Compound, Symmetry, Case, Theory, Remark, Substitutional energy [eV]
ZrIr2Zn intermetallic, "Fm-3m, cubic", "ruthenium replacing iridium, sublattice concentration 1/16", mBEEF, doubtful: it includes the strain energy of another functional's geometry, 0.22